Calculated properties

compound	system	functional	remark	result
pair of neutral Kr and Os atoms in vacuum	lowest-energy electronic solution found, interaction potential in units of the bare nucleus–nucleus Coulomb energy	scalar-relativistic r2SCAN	not checked against measurements; lacks spin-orbit coupling, which matters here	Coulomb screening function at an internuclear distance of 1.8 Å 0.000332; Coulomb screening function at an internuclear distance of 2 Å 0.000170; Coulomb screening function at an internuclear distance of 2.2 Å 8.61e-05; Coulomb screening function at an internuclear distance of 2.4 Å 4.04e-05; Coulomb screening function at an internuclear distance of 2.6 Å 1.78e-05; Coulomb screening function at an internuclear distance of 2.8 Å 6.64e-06
system of two uncharged La atoms in free space	lowest-energy electronic solution found, interaction potential in units of the bare nucleus–nucleus Coulomb energy	scalar-relativistic r2SCAN	not checked against measurements	Coulomb screening function at an internuclear distance of 0.8 Å 0.0133; Coulomb screening function at an internuclear distance of 0.9 Å 0.00949; Coulomb screening function at an internuclear distance of 1 Å 0.00697; Coulomb screening function at an internuclear distance of 1.1 Å 0.00525
pair of neutral Li and Mg atoms in vacuum	lowest-energy electronic solution found, interaction potential in units of the bare nucleus–nucleus Coulomb energy	scalar-relativistic r2SCAN	not checked against measurements	Coulomb screening function at an internuclear distance of 0.6 Å 0.0992; Coulomb screening function at an internuclear distance of 0.7 Å 0.0710; Coulomb screening function at an internuclear distance of 0.8 Å 0.0517; Coulomb screening function at an internuclear distance of 0.9 Å 0.0388; Coulomb screening function at an internuclear distance of 1 Å 0.0302; Coulomb screening function at an internuclear distance of 1.1 Å 0.0243
pair of neutral N and S atoms in vacuum	lowest-energy electronic solution found, interaction potential in units of the bare nucleus–nucleus Coulomb energy	scalar-relativistic r2SCAN	not checked against measurements	Coulomb screening function at an internuclear distance of 0.1 Å 0.525; Coulomb screening function at an internuclear distance of 0.125 Å 0.461; Coulomb screening function at an internuclear distance of 0.15 Å 0.410; Coulomb screening function at an internuclear distance of 0.2 Å 0.330; Coulomb screening function at an internuclear distance of 0.25 Å 0.266; Coulomb screening function at an internuclear distance of 0.3 Å 0.213
pair of neutral S and Tl atoms in vacuum	lowest-energy electronic solution found, interaction potential in units of the bare nucleus–nucleus Coulomb energy	scalar-relativistic r2SCAN	not checked against measurements	Coulomb screening function at an internuclear distance of 0.7 Å 0.0236; Coulomb screening function at an internuclear distance of 0.8 Å 0.0163; Coulomb screening function at an internuclear distance of 0.9 Å 0.0113
pair of neutral As and Zr atoms in vacuum	lowest-energy electronic solution found, interaction potential in units of the bare nucleus–nucleus Coulomb energy	scalar-relativistic r2SCAN	not checked against measurements; r2SCAN's free Zr atom has a configuration that isn't the lowest in CCSD(T)	Coulomb screening function at an internuclear distance of 1 Å 0.00839; Coulomb screening function at an internuclear distance of 1.1 Å 0.00603; Coulomb screening function at an internuclear distance of 1.2 Å 0.00429; Coulomb screening function at an internuclear distance of 1.3 Å 0.00303; Coulomb screening function at an internuclear distance of 1.4 Å 0.00212; Coulomb screening function at an internuclear distance of 1.5 Å 0.00141
an isolated pair of neutral Cu and Nb atoms	lowest electronic state found, the interaction energy over the bare nuclei's repulsion	scalar-relativistic r2SCAN	not checked against measurements	Coulomb screening function at an internuclear distance of 0.7 Å 0.0226; Coulomb screening function at an internuclear distance of 0.8 Å 0.0147; Coulomb screening function at an internuclear distance of 0.9 Å 0.00987; Coulomb screening function at an internuclear distance of 1 Å 0.00673; Coulomb screening function at an internuclear distance of 1.1 Å 0.00460; Coulomb screening function at an internuclear distance of 1.2 Å 0.00311
pair of neutral C and Ru atoms in vacuum	lowest-energy electronic solution found, interaction potential in units of the bare nucleus–nucleus Coulomb energy	scalar-relativistic r2SCAN	not checked against measurements	Coulomb screening function at an internuclear distance of 0.45 Å 0.0872; Coulomb screening function at an internuclear distance of 0.5 Å 0.0718; Coulomb screening function at an internuclear distance of 0.6 Å 0.0490; Coulomb screening function at an internuclear distance of 0.7 Å 0.0324; Coulomb screening function at an internuclear distance of 0.8 Å 0.0203; Coulomb screening function at an internuclear distance of 0.9 Å 0.0121
pair of neutral Ne and Te atoms in vacuum	lowest-energy electronic solution found, interaction potential in units of the bare nucleus–nucleus Coulomb energy	scalar-relativistic r2SCAN	not checked against measurements	Coulomb screening function at an internuclear distance of 3 Å 2.25e-05; Coulomb screening function at an internuclear distance of 3.25 Å 5.5e-06
pair of neutral B and Rh atoms in vacuum	lowest-energy electronic solution found, interaction potential in units of the bare nucleus–nucleus Coulomb energy	scalar-relativistic r2SCAN	not checked against measurements	Coulomb screening function at an internuclear distance of 0.4 Å 0.109; Coulomb screening function at an internuclear distance of 0.45 Å 0.0886; Coulomb screening function at an internuclear distance of 0.5 Å 0.0728; Coulomb screening function at an internuclear distance of 0.6 Å 0.0501; Coulomb screening function at an internuclear distance of 0.7 Å 0.0341; Coulomb screening function at an internuclear distance of 0.8 Å 0.0222
pair of neutral K and Ti atoms in vacuum	lowest-energy electronic solution found, interaction potential in units of the bare nucleus–nucleus Coulomb energy	scalar-relativistic r2SCAN	not checked against measurements	Coulomb screening function at an internuclear distance of 0.5 Å 0.0736; Coulomb screening function at an internuclear distance of 0.6 Å 0.0529; Coulomb screening function at an internuclear distance of 0.7 Å 0.0377
an isolated pair of neutral C and Ni atoms	lowest electronic state found, the interaction energy over the bare nuclei's repulsion	scalar-relativistic r2SCAN	not checked against measurements	Coulomb screening function at an internuclear distance of 0.8 Å 0.0167; Coulomb screening function at an internuclear distance of 0.9 Å 0.0101; Coulomb screening function at an internuclear distance of 1 Å 0.00582; Coulomb screening function at an internuclear distance of 1.1 Å 0.00281; Coulomb screening function at an internuclear distance of 1.2 Å 0.000679; Coulomb screening function at an internuclear distance of 1.3 Å -0.000821